When a neutral missing O atom (site 2 of 3) in Ba2ZrTiO6 [Fm-3m] (supercell size: 30 atoms) is calculated with DFT (PBEsol), the average outward relaxation of the first-neighbor shell around the defect is 0.058 Å and the greatest distance moved by any host atom is 0.072 Å.

We ran DFT (PBEsol) on a neutral missing Cd atom in Cd3ZnS4 [P-43m] (supercell size: 32 atoms) and found that its average outward relaxation of the first-neighbor shell around the defect is -0.135 Å and its greatest distance moved by any host atom is 0.156 Å.

When a neutral Ca-on-Mg antisite defect in CaMgTe2 [P3m1] (biaxially strained by +1.2% in the (0001) plane, cell of 36 atoms) is calculated with DFT (PBEsol), the average outward relaxation of the first-neighbor shell around the defect is 0.194 Å and the greatest distance moved by any host atom is 0.494 Å.

When a neutral missing S atom in ZrTiS2Se2 [P-3m1] (supercell size: 24 atoms) is calculated with PBE+D3(BJ), the average outward relaxation of the first-neighbor shell around the defect is 0.035 Å and the greatest distance moved by any host atom is 0.035 Å.

When a neutral missing Hf atom (site 1 of 2) in Hf3TiC4 [R-3m] (supercell size: 32 atoms) is calculated with DFT-LDA, the average outward relaxation of the first-neighbor shell around the defect is 0.074 Å and the greatest distance moved by any host atom is 0.080 Å.

When a neutral missing Ni atom in CoNiSi4 [P4/mmm] (supercell size: 24 atoms) is calculated with r2SCAN meta-GGA, the average outward relaxation of the first-neighbor shell around the defect is -0.052 Å and the greatest distance moved by any host atom is 0.053 Å.

We ran r2SCAN meta-GGA on a neutral Sc-on-Y antisite defect (site 1 of 3) in Y6ScGaN8 [C2/m] (supercell size: 32 atoms) and found that its average outward relaxation of the first-neighbor shell around the defect is -0.087 Å and its greatest distance moved by any host atom is 0.459 Å.

We ran DFT (PBEsol) on a neutral missing Nb atom in NbMoB4 [Pmmm] (supercell size: 24 atoms) and found that its average outward relaxation of the first-neighbor shell around the defect is -0.066 Å and its greatest distance moved by any host atom is 0.075 Å.

We ran DFT (PBE) on a neutral N-on-B antisite defect in wurtzite BN (supercell size: 36 atoms) and found that its average outward relaxation of the first-neighbor shell around the defect is 0.063 Å and its greatest distance moved by any host atom is 0.326 Å.

We ran r2SCAN meta-GGA on a neutral missing In atom (site 4 of 4) in In4PAs3 [R3m] (supercell size: 32 atoms) and found that its average outward relaxation of the first-neighbor shell around the defect is -0.240 Å and its greatest distance moved by any host atom is 0.330 Å.

When a neutral Al-on-In antisite defect (site 2 of 2) in In2GaAlN4 [I-4] (supercell size: 32 atoms) is calculated with DFT (PBEsol), the average outward relaxation of the first-neighbor shell around the defect is -0.196 Å and the greatest distance moved by any host atom is 0.198 Å.

When a neutral Y-on-In antisite (site 2 of 2) in Y3In2Al2GaN8 [Cm] (32-atom cell) is calculated with DFT (PBEsol), the average outward relaxation of the first-neighbor shell around the defect is 0.032 Å and the greatest distance moved by any host atom is 0.198 Å.